Computed values

Crystal & Symmetry & System & Method & Result \\
\hline
WIr7 & Fm-3m & - & BEEF-vdW & DOS near E$_{F}$ (about ±0.2 eV) 0.758 states/eV per atom; isotropic shear modulus μ (Hill approximation) 214.0 GPa; Young's modulus (Voigt–Reuss–Hill average) 528.1 GPa; C11 558.0 GPa; C12 217.2 GPa; C44 249.2 GPa \\
full-Heusler FeCo$_{2}$Ga & - & ε$_{biax}$ = +2.4% in the (001) plane, all other strains zero & optB86b-vdW & DOS near E$_{F}$ (about ±0.2 eV) 0.303 states/eV per atom; Fermi velocity averaged over the Fermi surface 5.672 10⁵ m/s; spin polarisation of the electronic states near the Fermi level 49.29 %; largest atomic spin magnetic moment 2.761 μ_B; E$_{strain}$ 16.91 meV per atom; average of the two in-plane principal stresses (tension taken as positive) 9.356 GPa \\
TaGa$_{2}$Al & I4/mmm & - & TM & DOS near E$_{F}$ (about ±0.2 eV) 0.177 states/eV per atom; Fermi velocity averaged over the Fermi surface 3.338 10⁵ m/s \\
Ti$_{2}$Mo$_{2}$C$_{3}$ & C2/m & under biaxial strain of +2.25% in the (001) plane & SG4 & DOS near E$_{F}$ (about ±0.2 eV) 0.399 states/eV per atom; E$_{strain}$ 16.72 meV per atom; average of the two in-plane principal stresses (tension taken as positive) 10.30 GPa \\
VMo$_{2}$S$_{5}$Se & P3m1 & at the lattice parameters of WMo$_{2}$S$_{5}$Se & r²SCAN & DOS near E$_{F}$ (about ±0.2 eV) 0.123 states/eV per atom; spin polarisation of the electronic states near the Fermi level -62.72 %; largest atomic spin magnetic moment 0.956 μ_B \\
Si$_{3}$C & C2/m & under biaxial strain of -0.75% in the (001) plane & r²SCAN & DOS near E$_{F}$ (about ±0.2 eV) 0.184 states/eV per atom \\
YVIr$_{2}$Al & I$\bar{4}$m2 & - & r²SCAN & DOS near E$_{F}$ (about ±0.2 eV) 1.091 states/eV per atom \\
CaTiPt$_{2}$Sn & I$\bar{4}$m2 & at the lattice parameters of CaTiPt$_{2}$Al & HSE06 & DOS near E$_{F}$ (about ±0.2 eV) 0.524 states/eV per atom \\